Computed values

| formula | symmetry | theory | width of the energy range where the principal components of Re ε differ in sign [eV] | mean imaginary dielectric constant ε₂ due to interband transitions at wavelengths of 800 to 2500 nm |
|---|---|---|---|---|
| La2PdZn7 | P-4m2 | r2SCAN | 0.00 | 44 |
| Ba2Rh3PtSb4 | P-4m2 | r2SCAN | 0.00 | 30 |
| Zn2PdSc | Cmcm | r2SCAN | 0.00 | 39 |
| Zn3Cu2Ni4 | C2/m | r2SCAN | 0.00 | 33 |
| PtPd4Sr2Ge3 | P-4m2 | r2SCAN | 0.00 | 30 |
| RuTh6Te2 | P-62m | r2SCAN+rVV10 | 0.00 | 65 |
| Zn9Cu2Zr | I41/amd | r2SCAN | 0.00 | 43 |
| AgCuBa | P-6m2 | r2SCAN | 0.00 | 22 |
| Rb2HgBr | Cmcm | r2SCAN+rVV10 | 1.46 | 2.2 |
| Zn11AgLa | C2/m | r2SCAN | 0.00 | 52 |
| La6Ge2Si | Immm | r2SCAN | 0.00 | 38 |
| Al2PdLa | Cmcm | r2SCAN | 0.00 | 31 |
| Zn2Pt2MgSr | P-3m1 | r2SCAN | 0.00 | 36 |
| AlAg2La3 | P4/mmm | r2SCAN | 0.00 | 37 |
| PtPd4Sr2Sb3 | P-4m2 | r2SCAN | 0.00 | 24 |
| Zr2CBi | P63/mmc | r2SCAN | 0.00 | 28 |